r2SCAN meta-GGA gives the 193Ir Mössbauer spectrum of Y3RhIr2Al2Sn (Amm2) a ΔEQ(Ir) of 4.87 mm/s, an electric field gradient Vzz at Ir of 31.3 ×10²¹ V/m² and an iridium electric field gradient (EFG) asymmetry parameter of 0.21. r2SCAN meta-GGA predicts that the 197Au Mössbauer resonance in InAuCu2S4 (I-42m) has a ΔEQ(Au) of -0.27 mm/s, an electric field gradient Vzz at Au of -2.54 ×10²¹ V/m² and a gold electric field gradient (EFG) asymmetry parameter of 0.00. r2SCAN meta-GGA predicts that the 197Au Mössbauer spectrum of Zr2AuGe2 (P4/mbm) has a ΔEQ(Au) of -0.88 mm/s, an electric field gradient Vzz at Au of -8.29 ×10²¹ V/m² and a gold electric field gradient (EFG) asymmetry parameter of 0.00. r2SCAN meta-GGA predicts that the 197Au Mössbauer spectrum of Mg6Pt2Au (Immm) has a ΔEQ(Au) of 0.13 mm/s. r2SCAN meta-GGA gives the 193Ir Mössbauer spectrum of Rh3IrSn4 (Pm) a ΔEQ(Ir) of -3.94 mm/s, an electric field gradient Vzz at Ir of -25.5 ×10²¹ V/m² and an iridium electric field gradient (EFG) asymmetry parameter of 0.15. r2SCAN meta-GGA predicts that the 197Au Mössbauer resonance in Au2YGe2 (I4/mmm) has a ΔEQ(Au) of -0.94 mm/s, an electric field gradient Vzz at Au of -8.90 ×10²¹ V/m² and a gold electric field gradient (EFG) asymmetry parameter of 0.00. r2SCAN meta-GGA predicts that the 193Ir Mössbauer resonance in Ir2Ca2Si2B (C2/m) has a ΔEQ(Ir) of 1.10 mm/s, an electric field gradient Vzz at Ir of 6.29 ×10²¹ V/m² and an iridium electric field gradient (EFG) asymmetry parameter of 0.95. r2SCAN+rVV10 gives the 197Au Mössbauer spectrum of LaAu3Te3 (R-3) a ΔEQ(Au) of 2.22 mm/s, an electric field gradient Vzz at Au of 19.5 ×10²¹ V/m² and a gold electric field gradient (EFG) asymmetry parameter of 0.66. r2SCAN meta-GGA predicts that the 197Au Mössbauer spectrum of Cs5PtAu2 (Pbam) has a ΔEQ(Au) of 0.22 mm/s, an electric field gradient Vzz at Au of 1.96 ×10²¹ V/m² and a gold electric field gradient (EFG) asymmetry parameter of 0.53. r2SCAN meta-GGA gives the 197Au Mössbauer resonance in ZnAu2RhBa8 (P2/m) a ΔEQ(Au) of 0.46 mm/s, an electric field gradient Vzz at Au of 3.81 ×10²¹ V/m² and a gold electric field gradient (EFG) asymmetry parameter of 0.90. r2SCAN meta-GGA gives the 193Ir Mössbauer spectrum of LaIrAs2 (Cmcm) a ΔEQ(Ir) of -1.90 mm/s, an electric field gradient Vzz at Ir of -11.4 ×10²¹ V/m² and an iridium electric field gradient (EFG) asymmetry parameter of 0.71. r2SCAN meta-GGA gives the 193Ir Mössbauer resonance in IrNiB (Fdd2) a ΔEQ(Ir) of -3.55 mm/s, an electric field gradient Vzz at Ir of -21.9 ×10²¹ V/m² and an iridium electric field gradient (EFG) asymmetry parameter of 0.56. r2SCAN meta-GGA gives the 197Au Mössbauer resonance in Au2Pd5Y (I4/mmm) a ΔEQ(Au) of -0.07 mm/s, an electric field gradient Vzz at Au of -0.62 ×10²¹ V/m² and a gold electric field gradient (EFG) asymmetry parameter of 0.00. r2SCAN meta-GGA gives the 193Ir Mössbauer resonance in IrLuK2O6 (Fm-3m) a ΔEQ(Ir) of -0.35 mm/s, an electric field gradient Vzz at Ir of -2.24 ×10²¹ V/m² and an iridium electric field gradient (EFG) asymmetry parameter of 0.00. r2SCAN meta-GGA predicts that the 193Ir Mössbauer resonance in Al3IrZr2 (R-3m) has a ΔEQ(Ir) of 2.13 mm/s, an electric field gradient Vzz at Ir of 13.8 ×10²¹ V/m² and an iridium electric field gradient (EFG) asymmetry parameter of 0.00. r2SCAN meta-GGA predicts that the 197Au Mössbauer resonance in Sn3AuPd4Ca2 (P-4m2) has a ΔEQ(Au) of -0.08 mm/s.